Simulation summary

Q: What does DFT-r2SCAN give for H_i in a-In-Ga-Zn-O (In:Ga:Zn = 2:1:1) (charge state -1, H forms a hydroxyl on an O with two Ga neighbours (1.96, 2.20 Å) and one In (2.37 Å), nearest other O 2.28 Å from H) (remark: a learned potential made the glass; this method's wavenumbers just missed their lab check)?
A: The harmonic O-H stretch wavenumber is 3573 cm-1, the O-H bond length is 0.976 Å and the Bader charge of H is 0.60 e.

Task: estimate the scalar-relativistic CCSD(T) result for an isolated pair of neutral B and Ar atoms (lowest electronic state found, relative to the separate atoms) (remark: not checked against measurements).
Answer: interaction energy (0.3 Å apart) 966.5 eV, interaction energy (0.35 Å apart) 673.0 eV, interaction energy (0.4 Å apart) 483.6 eV, interaction energy (0.45 Å apart) 359.0 eV, interaction energy (0.5 Å apart) 275.1 eV and interaction energy (0.6 Å apart) 174.0 eV

Q: What does DD-RSH-CAM give for the point defect Mnᵢ in α-silicon nitride (remark: a lower state may be missing; this method missed its lab check on levels)?
A: The emission width at 300 K (hole capture at charge +1) is 0.60 eV.

Task: estimate the DFT-r2SCAN result for a Ga atom (with a share of the trapped electrons; neighbours O at 1.89 and 1.95 Å; H at 1.62 Å; nearest metal In at 2.61 Å; 1.59 Å from the defect) at an O vacancy holding one H (charge -1; as H on metal; the missing O was bonded to 1 In, 1 Ga and 1 Zn; nearest metals In at 1.5 Å, Ga at 1.6 Å, Ga at 2.6 Å, Ga at 3.5 Å and Ga at 3.6 Å) in amorphous InGaZnO4 (remark: a learned potential made the glass; the structure isn't a minimum in HSE06; metals trap two of the electrons, and in HSE06 such forms are almost never as stable as charge +1).
Answer: gain of s electrons in the atom's sphere (relative to the same atom without the defect) 0.14

Task: estimate the ωB97M-V/SMD//B3LYP-D4 result for the aqueous Si(OH)₂F-OSi(OH)₃ + OH⁻ reaction (Si–O cleavage, SiO₂ cluster model) (4 additional explicit water molecules, 1 M etchant, associative mechanism) (remark: this method missed its lab check).
Answer: gas-phase electronic part of the Gibbs energy barrier at 25 °C 74.9 kJ/mol, continuum solvation part of the Gibbs energy barrier at 25 °C -36.4 kJ/mol, zero-point part of the Gibbs energy barrier at 25 °C -4.1 kJ/mol, thermal enthalpy part of the Gibbs energy barrier at 25 °C -0.3 kJ/mol and entropic (-TΔS) part of the Gibbs energy barrier at 25 °C 1.9 kJ/mol

Q: What does r2SCAN+rVV10 give for butanal adsorbed on bare (111) face of platinum (surface cell area 1.07 nm²) (remark: its electronic state is in doubt)?
A: The change in the cell's dipole moment on adsorption (positive if its positive end points outward) is 0.37 e Å, the change in work function on adsorption is -0.63 eV, the zero-point correction to the adsorption energy is -0.01 eV and the harmonic entropy of adsorption (250 °C, 1 bar) is -194 J/(mol K).

Task: estimate the r2SCAN-D4//ωB97X-D3(BJ) result for the gas-phase dissociation SiMe2Cl → SiMe2 + Cl (remark: not checked against measurements).
Answer: bond dissociation energy at 0 K 4.11 eV

Q: What does HSE06 + Boltzmann transport with a constant relaxation time give for Hf2InC MAX phase (P63/mmc) (r2SCAN structure) (remark: the same calculation in r2SCAN missed its lab check on Hall coefficients for a constant mean free path; the mean Hall coefficient's sign depends on the scattering that is assumed; so anisotropic that a polycrystal's value can lie far from the mean)?
A: The ordinary weak-field Hall coefficient at 295 K (negative if electron-like) (field along a) is -4.92 ×10⁻¹⁰ m³/C, the ordinary weak-field Hall coefficient at 295 K (negative if electron-like) (field along c) is 1.87 ×10⁻¹⁰ m³/C and the ordinary weak-field Hall coefficient at 295 K (negative if electron-like) (averaged over directions) is -2.66 ×10⁻¹⁰ m³/C.

Task: estimate the harmonic transition-state theory on r2SCAN+rVV10//rev-vdW-DF2 result for the reaction Ru(PhEt)(chd)* → Ru(cyclo[CH2CHCHCHCHCH])(PhEt)* + H* on Ru(10-15) (PhEt: ethylbenzene, chd: 1,3-cyclohexadiene) (remark: the same calculation in rev-vdW-DF2 missed its lab check on barriers).
Answer: log10 of the backward rate constant in s⁻¹ (300 °C, per site at unit coverages) 5.3 and log10 of the reaction probability per collision from the gas (300 °C) 0.0

Task: estimate the rev-vdW-DF2 result for the elementary step CH₂CHC* → CHCHC* + H* at the Ni/Si-terminated (111) surface of NiSi.
Answer: C-H distance in the transition state (breaking bond) 1.86 Å, magnitude of the transition state's imaginary frequency (rigid slab) 790 cm-1, net Bader charge on the adsorbate in the transition state -2.69 e and zero-point correction to the forward barrier -0.16 eV

Task: estimate the ωB97M-V//ωB97X-D3(BJ) result for gaseous SeF6 (name: selenium hexafluoride).
Answer: change in the cation's energy on relaxing from the neutral's geometry (the cation is in loosely held pieces) -1.25 eV and change in the anion's energy on relaxing from the neutral's geometry -1.59 eV

Task: estimate the RPBE//rev-vdW-DF2 result for the reaction Al(N(CH3)2)2* + TiCpCl3* → Al(N(CH3)2)2Cl* + TiCpCl2* on Al-terminated γ-TiAl(110) (remark: may include the slab's own magnetism; close to its periodic image, so may depend on the cell's size; a lower minimum lies just before the saddle).
Answer: activation barrier from the separately adsorbed reactants 0.54 eV